Calculated properties

At the HSE06 level, Ti4S2Se3Te3 in P3m1 (on the lattice of Mo4S2Se3Te3) shows a calculated E_gap of 0.00 eV.